{"formula": "second intermediate state on the reaction path for Zr–O bond rupture by HF in water-solvated Zr(OH)₃-OZr(OH)₃ (cluster model for ZrO₂)", "case": "4 further explicit waters, etchant at 1 mol/L, a path on which the metal first binds the new group; at this point: with the bond whole and a new group other than water on the metal", "xc": "ωB97M-V/SMD//B3LYP-D4", "Wiberg bond index (WBI) for the Zr-O bond to the departing group": 0.42, "intrinsic atomic orbital (IAO) charge on the Zr center [e]": 1.77, "IAO partial charge of the leaving oxygen atom [e]": -0.83, "Zr-F WBO (newly formed bond)": 0.61}
{"formula": "TS1 for Zr-O bond breaking between ZrF₃ and OZr(OH)₃ in a ZrO₂ cluster model, by aqueous H₂O₂ with its O-O bond kept", "case": "3 further explicit waters, etchant at 1 mol/L, a path on which the metal first binds the new group; at this point: Zr-O forms", "xc": "ωB97M-V/SMD//B3LYP-D4", "Wiberg bond index (WBI) for the Zr-O bond to the departing group": 0.55, "Wiberg bond order of the Zr–O bond being formed": 0.07}